First-principles data

Task: estimate the HSE06 result for a (001) film of CaSnZn (about 8 Å thick (on the ordered crystal's own axes), with La for the outermost Ca) (remark: doubtful: this k-mesh is coarse for a metal).
Answer: WF 2.45 eV

Task: estimate the r2SCAN+rVV10 result for rhombohedral AuNi3Sb8(0001) (R-3, rhombohedral) (3.6 Å film).
Answer: WF 4.35 eV

Task: estimate the r2SCAN result for a (10-10) film of Al6FeGa2 (about 12 Å thick (on the ordered crystal's own axes), with In for the outermost Al) (remark: doubtful).
Answer: WF 4.32 eV

Q: What does r2SCAN give for orthorhombic FeZr3(100) (Cmcm, orthorhombic) (6.5 Å film) (remark: doubtful: the cells may be in different spin or electronic states, so their differences needn't come from the stated change)?
A: The WF is 3.31 eV.

Task: estimate the SOGGA result for the (100) surface of CaNi4Sn6 (I-42m) (10.1 Å film).
Answer: WF 4.23 eV

Task: estimate the r2SCAN+rVV10 result for a sheet of Ni5AsTe2 (I4/mmm) (3 layers).
Answer: WF 4.31 eV

Q: What does LDA give for trigonal In3Ir2(0001) (P-3m1, trigonal) (5.5 Å film) (remark: doubtful)?
A: The WF is 4.69 eV.

Task: estimate the WC result for the (100) surface of MgLaPd2Al (P4/nmm) (6.4 Å film).
Answer: WF 3.21 eV

Q: What does PBEsol give for the (100) surface of TiRh5Zn2 (I4/mmm) (5.9 Å film)?
A: The WF is 4.89 eV.

Task: estimate the LDA result for rhombohedral ordered Hg0.5Zn0.5O(10-10) (R-3m, rhombohedral) (5.5 Å film).
Answer: WF 4.94 eV

Q: What does PBEsol give for tetragonal La2O2Sb(101) (I4/mmm, tetragonal) (11.5 Å film) (remark: doubtful)?
A: The WF is 2.01 eV.

Task: estimate the r2SCAN+rVV10 result for orthorhombic MoNiRu2(100) (Imm2, orthorhombic) (6.8 Å film).
Answer: WF 4.48 eV

Task: estimate the HSE06 result for monoclinic Ba3LaO4(010) (C2/m, monoclinic) (7.5 Å film).
Answer: WF 2.83 eV

Q: What does HSE06 give for the (110) surface of ThSi2-type YSi2 (I41/amd) (5.5 Å film)?
A: The WF is 3.89 eV.
As measured, YSi2 (phase not stated) has a work function of 3.2 eV (thermionic emission).

Task: estimate the PBEsol result for tetragonal Co3Mn4Ni(110) (P4/mmm, tetragonal) (6.0 Å film).
Answer: WF 4.78 eV

Task: estimate the BEEF-vdW result for the (100) surface of ZrTi4Ir (C2/m) (12.1 Å film).
Answer: WF 3.64 eV

Task: estimate the PBEsol result for the (100) surface of ZrVSb (I4/mmm) (8.0 Å film).
Answer: WF 4.22 eV

Task: estimate the r2SCAN result for the (010) surface of SnSeTe (Pnma) (4.0 Å film).
Answer: WF 5.35 eV

Q: What does vdW-DF2 give for the (010) surface of TaNbCo2 (P21/m) (7.8 Å film)?
A: The WF is 4.14 eV.

Task: estimate the PBEsol result for tetragonal ordered Sr0.5Ca0.5Si2(100) (I-4m2, tetragonal) (6.5 Å film).
Answer: WF 3.60 eV

Q: What does PBEsol give for a (001) film of F3InLi (about 13 Å thick (on the ordered crystal's own axes), with Al for the outermost In)?
A: The WF is 4.57 eV.

Q: What does rVV10 give for a sheet of monoclinic Hf3Se6Te2V (Pm, monoclinic) (1 layer)?
A: The WF is 5.46 eV.

Q: What does PBEsol give for orthorhombic Ca2SrZn2(100) (Cmmm, orthorhombic) (6.6 Å film)?
A: The WF is 2.79 eV.

Task: estimate the LDA result for the (010) surface of TiMo (Pmmn) (8.9 Å film).
Answer: WF 4.64 eV